DFT results

Bi6CdO4(PO4)4 [P-1], (001) surface, against: InP by band alignment (HSE06, as a correction to r2SCAN) (remark: about 0.4 eV more on a face of like energy) -> lowest carrier injection barrier from InP calculated with the HSE06 hybrid functional 1.00 eV
Ga(OH)2F (001) [P21/c] by band alignment (HSE06, as a correction to r2SCAN+rVV10) -> lowest carrier injection barrier from InP calculated with the HSE06 hybrid functional 2.17 eV, VBO for holes coming from InP (HSE06, most stable face) 2.55 eV, conduction-band discontinuity with respect to InP (HSE06 hybrid functional, lowest-energy surface) 2.17 eV
KNa2NbS4 (101) [P-421c], against: InP by band alignment (HSE06, as a correction to r2SCAN+rVV10) (remark: about 1.2 eV more on a face of like energy) -> lowest carrier injection barrier from InP calculated with the HSE06 hybrid functional -0.72 eV
NaLi5MgTe4 (001) [P21/m] by band alignment (HSE06, as a correction to r2SCAN+rVV10) -> lowest carrier injection barrier from InP calculated with the HSE06 hybrid functional -1.02 eV, VBO for holes coming from InP (HSE06, most stable face) -1.02 eV, conduction-band discontinuity with respect to InP (HSE06 hybrid functional, lowest-energy surface) 2.77 eV